First-principles data

Task: estimate the r2SCAN + transition-state theory with a kT/h prefactor result for a threefold-coordinated Si with two O and one Si neighbours and an unpaired dangling bond, near the SiO2/Si(001) interface (model 2) (0.9 Å into the amorphous SiO2 from interface 1, total charge 0, reaction: Si• + HF → Si-F + H) (remark: one path at one site in one model; a route with other bond changes is lower; the released atom ends up bonded, not free; an end point may not be fully relaxed; more than one step, with one saddle converged; not checked against measurements).
Answer: lg(kf/s⁻¹), ZPE-corrected, at 125 °C 3.6 and lg(kf/s⁻¹), ZPE-corrected, at 400 °C 7.6

Task: estimate the RPBE + transition-state theory with a kT/h prefactor result for a carbon dangling bond with three silicon back bonds near the interface between SiO2 and the polar surfaces of 4H-SiC (0.8 Å into the 4H-SiC from interface 2, the C face, (000-1), of 4H-SiC against SiO2, total charge 0, reaction: C-H + H′2 → C-H′ + HH′) (remark: one path at one site in one model; the same calculation in HSE06 missed its lab check).
Answer: lg(kf/s⁻¹), ZPE-corrected, at 125 °C -33.3, lg(kf/s⁻¹), ZPE-corrected, at 400 °C -14.2, log10(k_reverse [s⁻¹]) at 125 °C, incl. ZPE -30.8 and log10(k_reverse [s⁻¹]) at 400 °C, incl. ZPE -12.7

Task: estimate the r2SCAN + transition-state theory with a kT/h prefactor result for host O atom near the interface of a-SiO2 on a-InGaZnO4 (model 2) (0.5 Å into the amorphous InGaZnO4 from interface 1, total charge +1, reaction: O-H → H on another O, sought towards the channel's middle) (remark: one path at one site in one model; may include a change elsewhere in the stack; not checked against measurements).
Answer: lg(kf/s⁻¹), ZPE-corrected, at 125 °C 9.8, lg(kf/s⁻¹), ZPE-corrected, at 400 °C 11.3, log10(k_reverse [s⁻¹]) at 125 °C, incl. ZPE 9.9 and log10(k_reverse [s⁻¹]) at 400 °C, incl. ZPE 11.4

Q: What does HISS + transition-state theory with a kT/h prefactor give for an O vacancy near the interface of La-doped HfO2/SiO2 on Si(001) (4.8 Å into the amorphous HfO2 from interface 2, the first interface of SiO2 with HfO2, total charge +1, reaction: H in the O vacancy → the vacancy + H on a nearby anion) (remark: one path at one site in one model; not checked against measurements)?
A: The lg(kf/s⁻¹), ZPE-corrected, at 125 °C is -24.5 and the lg(kf/s⁻¹), ZPE-corrected, at 400 °C is -9.0.